First-principles data

[SOGGA] monoclinic Hf2Zr2VSe10 (space group #12), free-standing 2D crystal, 1 ML: magnetic moment per atom = 0.07 μB/atom